r²SCAN+rVV10 predicts that Cl adsorbed on clean Cu(111), coverage 4.6 nm⁻² (0.66 nm² cell) (remark: from a provisional projection) has a mean Cl-Cu ICOHP (added Cl bonded to 3 Cu, in an fcc hollow) of -1.23 eV and a mean Cl-Cu bond order ICOBI (added Cl bonded to 3 Cu, in an fcc hollow) of 0.17.